Within transition-state theory on r2SCAN+rVV10, the reaction Ca-O + H2O → Ca-OH + H-O of one molecule with one Ca-O bond in CaMgSi2O6 (amorphous) (for one 2.27 Å Ca–O linkage taken as typical, its attacked Ca having 6 bonds to O and its outgoing O having 1 to Si and 2 to Ca, at 117° and 135° to the linkage) (remark: not checked against measurements; a learned potential made the glass; other bonds change too; the search is unsure in glasses with a metal; includes the molecule's move from another atom, where it may react more easily; the attacked bond doesn't fully break; no tunnelling or back reaction) is found to have a log10 of the rate constant in s⁻¹ from the pre-reaction complex at 400 °C of -1.1 and a log10 of the rate constant in s⁻¹ from the pre-reaction complex at 900 °C of 5.1.
the aqueous-phase reaction of Al(OH)2(NHAl(OH)2(H2O))(H2O) with H2O2 to give Al(OH)2(OOH)(H2O) and Al(OH)2(NH2)(H2O) (un-ionized molecules at 1 M in pure water, without explicit solvation) was studied in ωB97M-V/SMD//B3LYP-D4 (remark: checked against only a few measurements), where its Δ_rG(25 °C) equals -21.0 kJ mol⁻¹ and its electronic reaction energy ΔE equals -9.9 kJ mol⁻¹.
Within r2SCAN+rVV10, single Cs atom on unsupported 1H-phase MoS2 monolayer with a Mo vacancy and three of the S atoms bonded to it also missing, cut from the upper face (at the saddle point for penetration through the sheet) is found to have a vertical displacement from the sheet midplane, upward positive of -0.34 angstrom, a QTAIM charge of Cs of 0.67 e, a Cs magnetic moment (Hirshfeld) of 0.01 Bohr magnetons, a total spin magnetic moment of 1 Bohr magnetons, a nearest-neighbour Cs–S distance of 2.92 angstrom and a nearest-neighbour Cs–Mo distance of 3.11 angstrom.
Within r2SCAN+rVV10, a C atom (bonded to 3 H and N; one of 6 alike) of gaseous tris(dimethylamido)bismuth (Bi(NMe2)3) (molecule in isolation) is found to have a shortest C–H bond of 1.09 angstrom, a maximum bond distance r_max(C–H) of 1.10 angstrom and a C–N bond length of 1.45 angstrom.
An O atom (neighbours Ga at 1.85 Å (which has 4 O), Zn at 1.89 Å (2 O), Zn at 1.90 Å (4 O); 3.25 Å from the defect) at an O vacancy holding one H (charge 0; as H on metal; the missing O was bonded to 1 Ga and 3 Zn; nearest metals Zn at 1.6 Å, Zn at 1.7 Å, Zn at 1.8 Å, Zn at 3.5 Å and Zn at 3.5 Å) in amorphous InGaZnO_x (In/Ga/Zn molar ratio 1/3/6) was studied in HSE06 on r2SCAN geometries (remark: a learned potential made the glass; this form is never the stable one in HSE06), where its site-projected s spin magnetisation (PAW sphere) equals 0.006 electrons and its spin-up minus spin-down p occupancy of the atom's PAW sphere equals 0.040 electrons.
Within rev-vdW-DF2//r2SCAN+rVV10, the reaction HBr(g) → HBr(surface, split or whole) on rearranged form of bare β-Ga2O3(010), after adsorbing 5.1 HBr per nm² (1.37 nm² cell) (remark: not checked against measurements; a rebuilt layer, which a real surface needn't reach) is found to have an avg. reaction energy, zero to current coverage of -2.04 eV and a mean ΔE_rxn from 2.9 nm⁻² up to this coverage of -1.74 eV.
Within r²SCAN, RhTe (space group P63/mmc) (remark: not checked against measurements) is found to have a ballistic conductance per unit area across the (0001) plane of 0.902 ×10¹⁵ S/m², a ballistic conductance per unit area across the (10-10) plane of 0.654 ×10¹⁵ S/m², a ballistic conductance per unit area across the (11-20) plane of 0.669 ×10¹⁵ S/m², a ballistic conductance per unit area across the (10-11) plane of 0.708 ×10¹⁵ S/m² and an average Sharvin conductance per unit area over all plane orientations of 0.725 ×10¹⁵ S/m².
Within rev-vdW-DF2, W(110) with adsorbed (CH3)2NNH2 is found to have a zero-point energy change on adsorption (ΔZPE) of 0.06 eV, a net atoms-in-molecules (AIM) charge of the adsorbate of 0.04 e, a Δφ on adsorption at 1.14 nm² per adsorbate of -1.41 eV and a highest harmonic vibrational frequency of the adsorbate of 3332 cm^-1.